ScZrAu2 [Pm, no. 6]
functional: r2SCAN meta-GGA
bulk modulus K: 127 GPa

diamond cubic Si [Fd-3m]
functional: r2SCAN meta-GGA
bulk modulus K: 97 GPa
observed: bulk modulus 98.8 GPa (diamond)

Ga27BiAs26 [F-43m]
functional: r2SCAN meta-GGA
bulk modulus K: 71 GPa

Zn16S15F [I-43m, no. 217]
functional: r2SCAN meta-GGA
bulk modulus K: 73 GPa